{"compound": "ordered Sr₀.₈Ca₀.₂S", "space_group": "I4/mmm", "method": "SOGGA11", "ΔHf [eV/atom]": -1.90}